We ran DFT-r2SCAN on the pyrite-type PdAs<sub>2</sub>(100) surface (remark: on (100), nearest to As) and found that its barrier to splitting adsorbed O2 in r2SCAN is 0.06 eV and its energy of O2's fragments side by side in r2SCAN is -2.22 eV.